chlorinated α-Al₂O₃(0001) slab with a terminal Cl density of 5.1 nm⁻² and a bridging OH density of 5.1 nm⁻², surface Al atom (bonded to 3 O, and to N of the adsorbate; 2.1 Å below the adsorbate-free surface's top heavy atom; one of 2 alike) beside the adsorbed product of the step O-H* + Hf(NEtMe)4 → O-Hf(NEtMe)3* + HNEtMe, coverage = 0.73/nm2
functional: HSE06 ΔSCF on r2SCAN+rVV10 geometries
remark: its lab check passed, but had no case like this; its calibration, in a metal, may not carry over; the product may have lower forms
binding energy Eb of the aluminum 2p3/2 level with respect to the vacuum level of the surface without adsorbates (calibrated to one measured line): 80.60 eV

AlN(0001) with 3/4 ML of F (1 ML = one per top-layer Al atom), Al atom (bonded to 3 C, and to F of the surface) of intact adsorbed AlMe3, coverage = 1.00/nm2
functional: r2SCAN ΔSCF on r2SCAN+rVV10 geometries
remark: its lab check passed, but had no case like this; the slab has an unscreened polarization field; the slab's own field lowers the top's lines by roughly 0.55 eV against the substrate's; its calibration, in a metal, may not carry over; a bond of the surface opens
binding energy Eb of the aluminum 2p3/2 level with respect to the vacuum level of the surface without adsorbates (calibrated to one measured line): 80.80 eV